Computed values

AsS3Zn (space group C2/m), biaxial ε_∥ = +0.5%, (001) plane
functional: PET-MAD-S 1.6+D3(BJ) (machine-learned potential)
remark: without LO-TO splitting
highest zone-center phonon frequency: 422 cm⁻¹